DFT results

Cu$_2$La$_3$Pd$_7$ [R$\bar{3}$m, rhombohedral] was studied in DFT (r2SCAN), where its imaginary part of the dielectric constant due to interband transitions at 3 eV equals 16 and its imaginary part of the dielectric constant due to interband transitions at 5 eV equals 7.6. CuGa$_2$LaMg [I$\bar{4}$m2, tetragonal] was studied in DFT (r2SCAN), where its theoretical band gap equals 0.00 eV. Within r2SCAN+rVV10, CdGaRb$_2$Sb$_2$ [Ibam, orthorhombic] is found to have a Re(ε) at 633 nm of 12 and an imaginary permittivity ε″ at 633 nm of 15. Cr$_2$Ir$_9$Ni [P4/mmm, tetragonal] was studied in DFT (r2SCAN), where its 3d-projected electron count per Cr site in the occupied bands equals 5.0, its occupied Cr 3d band centre relative to E$_F$ equals -2.55 eV, its 3d-projected electron count per Ni site in the occupied bands equals 8.7, its occupied Ni 3d band centre relative to E$_F$ equals -2.21 eV, its 5d-projected electron count per Ir site in the occupied bands equals 7.9 and its occupied Ir 5d band centre relative to E$_F$ equals -3.74 eV. Co$_2$NiPd$_8$ [C2/m, monoclinic] was studied in DFT (r2SCAN), where its ω$_p$ equals 4.59 eV, its root-mean-square Fermi velocity equals 4.11 ×10⁵ m/s, its ρ$_0$ × λ equals 12.8 ×10⁻¹⁶ Ω m², its minimum plasma frequency equals 4.18 eV, its plasma frequency along the direction where it is highest equals 5.03 eV and its ρλ along the most favorable axis equals 11.3 ×10⁻¹⁶ Ω m². Al$_2$InY$_8$ [Immm, orthorhombic] was studied in DFT (r2SCAN), where its average Bader volume of Y equals 23.3 Å3, its average Bader volume of In equals 44.5 Å3 and its average Bader volume of Al equals 41.8 Å3. Within r2SCAN+rVV10, La4MgTe7 [Cm] is found to have a principal EFG component V$_{zz}$ at the Mg site of -0.58 ×10²¹ V/m², an EFG asymmetry parameter η at the Mg site of 0.34, a magnitude of e²qQ/h at the Mg site of 2.78 MHz and a highest-frequency Mg NQR line of 0.817 MHz. Within DFT (r2SCAN), C$_3$Sn$_3$Ta$_2$Ti$_4$ [C2/c, monoclinic] is found to have a ρ × λ (worst axis) of 29.7 ×10⁻¹⁶ Ω m². Within DFT (r2SCAN), Al$_2$Pu [Fd$\bar{3}$m, cubic] is found to have a magnetic moment of 1.92 μB/atom. Within r2SCAN+rVV10, Br$_8$MgSn$_3$ [C222, orthorhombic] is found to have a shortest Mg–Br bond length of 2.69 Å and a shortest Sn–Br bond length of 2.92 Å. Within DFT (r2SCAN), NiRh$_5$Zr$_2$ [Pbam, orthorhombic] is found to have a zirconium 4d density of states at the Fermi energy per eV per zirconium atom of 0.47, a nickel 3d density of states at the Fermi energy per eV per nickel atom of 0.84 and a rhodium 4d density of states at the Fermi energy per eV per rhodium atom of 0.72. Ge$_4$La$_5$ [Pnma, orthorhombic] was studied in DFT (r2SCAN), where its 4p-projected electron count per Ge site in the occupied bands equals 3.0 and its occupied Ge 4p band centre relative to E$_F$ equals -1.70 eV. AlF$_2$Na$_5$O$_8$P$_2$ [P$\bar{3}$, trigonal] was studied in DFT (r2SCAN), where its 2p-projected electron count per F site in the occupied bands equals 5.7 and its F 2p-band center vs. VBM (occupied states) equals -3.63 eV. Within DFT (r2SCAN), CaAu9Bi2 [R-3m] is found to have a volume per atom of 21.1 Å³/atom. Within DFT (r2SCAN), GaMgNd [P$\bar{6}$2m, hexagonal] is found to have an ω$_p$ of 1.12 eV, a root-mean-square Fermi velocity of 3.42 ×10⁵ m/s, a ρ$_0$ × λ of 144 ×10⁻¹⁶ Ω m², a minimum plasma frequency of 0.85 eV, a plasma frequency along the direction where it is highest of 1.54 eV and a ρλ along the most favorable axis of 80.6 ×10⁻¹⁶ Ω m². C10H10FN2O2V [C2/c] was studied in r2SCAN+rVV10, where its CBM effective mass equals 33.00 m_e.